a-InGaZnO₄ cooled at a rate of 270 × 10¹² K/s, In atom (with a share of the trapped electrons; neighbours O at 2.05, 2.21, 2.23, 2.26 and 2.39 Å; nearest metal In at 2.83 Å; 3.67 Å from the defect) at interstitial H (charge -1; as a hydroxyl; nearest metals Ga at 2.5 Å, In at 2.7 Å, Zn at 3.0 Å, In at 3.4 Å and In at 3.5 Å); LAK on r2SCAN geometries (remark: such values missed their lab check, which had only other elements; a learned potential made the glass; it may ionize in a larger cell; metals trap two of the electrons, and in HSE06 such forms are almost never as stable as charge +1); ¹¹⁵In C_Q: -244 MHz; asymmetry parameter of the nuclear quadrupole interaction: 0.24